Computed values

formula; system; theory; remark; thermochemical threshold at 0 K [eV]
gas-phase dissociative electron attachment e⁻ + TaMe4 → TaMe3 + CH3⁻; -; PBE0-D3(BJ)//ωB97X-D3(BJ); "not checked against measurements; a structure keeps a stray imaginary mode; a ground state's spin is unsure"; 3.14
gas-phase dissociative ionization e⁻ + Al(CH2SiMe3)Cl2 → AlCl2 + CH2SiMe3⁺ (rearranged) + 2 e⁻; -; ωB97M-V//ωB97X-D3(BJ); not checked against measurements; 10.10
gas-phase dissociative ionization e⁻ + Si(OMe)2(OiPr) → Si(OMe)(OiPr)⁺ + OCH3 + 2 e⁻; -; PBE0-D3(BJ)//ωB97X-D3(BJ); not checked against measurements; 10.96
neutral F loss channel in DEA to gaseous CF3CF2CH3 leaving CH3CF2CF2⁻ as a loosely bound complex; parent molecule: 1,1,1,2,2-pentafluoropropane; PBE0-D3(BJ)//ωB97X-D3(BJ); not checked against measurements; 3.80